Calculated properties

1. Y in place of Zr paired with a vacancy of O at the 180° domain wall on (100) in polar orthorhombic (Pca21) ZrO2, with the tetragonal pattern reversed and the polar layers in register, charge +1, defect at (0, 0, 0) and (0.25, -0.25, 0.25) of the non-polar parent's cell, 3-fold O site, one defect per 51 Å² of wall, wall moving with oxygen crossing the cation plane: HSE06 on r²SCAN+rVV10 geometries (remark: not checked against measurements) DW migration barrier, defect-free, same wall area 0.079 eV
2. gas-phase reaction SiCl3(OSiMe3) → SiCl3 + OSiMe3: a collision-limit estimate on ωB97M-V//PBE0-D3(BJ) (remark: not checked against measurements) maximum possible log10 k∞ at 200 °C, k∞ in s⁻¹ -43.7, maximum possible log10 k∞ at 300 °C, k∞ in s⁻¹ -32.6, maximum possible log10 k∞ at 400 °C, k∞ in s⁻¹ -24.8